Calculated properties

formula	symmetry	case	functional	remark	result
C	Fd-3m	Pt on C's site, charge +2	DFT (PBEsol)	from a small supercell, whose images affect the defect strongly	Pt–C distance to the 4 nearest C neighbors 1.85 Å; force constant k of the Pt–C stretch (4 nearest C atoms) 29.6 eV/Å²
gaseous TiCpBr	-	name: bromo(cyclopentadienyl)titanium	r²SCAN-D4//ωB97X-D3(BJ)	not checked against measurements; a ground state's spin is unsure	electron affinity E(optimized neutral) − E(optimized anion) 0.79 eV; E(neutral) − E(anion) at the anion's equilibrium geometry 0.84 eV
SiCl3N(C(CH3)(NCH3))(CH3)/Si-terminated NiSi2(111)	-	-	r²SCAN+rVV10//rev-vdW-DF2	the same calculation in rev-vdW-DF2 missed its lab check; a lower, chelated state may have been missed	adsorption energy (negative values indicate binding) -0.73 eV; ΔE_form against gas-phase CH4, NH3, SiH4, HCl and H2 1.21 eV
underdense amorphous InGaZnO4 of density 4.75 g/cm³	-	Zn atom (with a share of the trapped electrons; neighbours O at 1.96, 1.98 and 2.12 Å; nearest metal In at 2.58 Å; 1.74 Å from the defect) at an O vacancy (charge 0; the missing O was bonded to 1 In, 1 Ga and 1 Zn; nearest metals In at 1.5 Å, Zn at 1.7 Å, Ga at 2.7 Å, Zn at 2.9 Å and Zn at 3.5 Å)	r2SCAN meta-GGA	not checked against measurements; a learned potential made the glass; includes a lasting rearrangement of the glass; with the core hole its sign may differ	Zn 1s binding energy shift without final-state effects, relative to the Zn average in the defect-free film 0.10 eV; initial-state zinc 1s core-electron binding energy minus that of the same atom without the defect 0.47 eV